Calculated properties

formula & symmetry & method & result \\
\hline
LaAg₃Ga & Cmcm & r2SCAN & electrons per atom (filled shells, La 5d) 2.1; band centre from the Fermi level (filled shells, La 5d) -2.18 eV; electrons per atom (filled shells, La 4f) 0.1; band centre from the Fermi level (filled shells, La 4f) -1.71 eV; electrons per atom (filled shells, Ag 4d) 9.8; band centre from the Fermi level (filled shells, Ag 4d) -5.03 eV \\
Li₃BiBr₆ & C2 & HSE06 & theoretical least direct gap 4.18 eV; theoretical band gap with spin-orbit coupling 3.11 eV; theoretical least direct gap with spin-orbit coupling 3.21 eV \\
PbPtCl6 & R-3m & r2SCAN+rVV10 & elastic constant (C11) 16.0 GPa; elastic constant (C12) 6.8 GPa; elastic constant (C13) 23.5 GPa; elastic constant (C33) 85.1 GPa; elastic constant (C44) 25.1 GPa; elastic constant (C14) -10.2 GPa \\
Sr2Eu2Bi2O & I4/mmm & r2SCAN+rVV10 & sizes of spin moments (with spin-orbit coupling, Eu) 6.64 μB; net spin moment (with spin-orbit coupling) 13.97 μB per formula unit \\
Os3AlSi2 & P4/mmm & r2SCAN & interband ε2 (0.5 eV) 19; interband ε2 (0.75 eV) 6.5; interband ε2 (1 eV) 3.5; interband ε2 (1.25 eV) 2.3; interband ε2 (1.5 eV) 1.7; interband ε2 (2 eV) 1.6 \\
Ti3AtCl7 & Cm & r2SCAN+U+rVV10 & mean Bader charge (Ti) 1.75 e; mean Bader charge (At) -0.42 e; mean Bader charge (Cl) -0.69 e \\
AlTa₄Se₈ & F4̄3m & r2SCAN & permittivity at 633 nm (ε1) 11; permittivity at 633 nm (ε2) 7.6 \\
RbAg₂Be₂F₇ & R32 & HSE06 & theoretical least direct gap 4.42 eV; theoretical band gap with spin-orbit coupling 4.20 eV; theoretical least direct gap with spin-orbit coupling 4.27 eV \\